Task: estimate the LAK on r²SCAN geometries result for an O atom (bonded to 2 In and 1 Ga; 3.54 Å from the defect) at interstitial H (charge +1; as a hydroxyl; nearest metals Zn at 2.5 Å, In at 2.7 Å, Ga at 3.2 Å, Ga at 3.4 Å and Zn at 3.5 Å) in amorphous InGaZnO4 of low density (5.24 g/cm³) (remark: such values missed their lab check; a learned potential made the glass).
Answer: ¹⁷O C_Q 3.69 MHz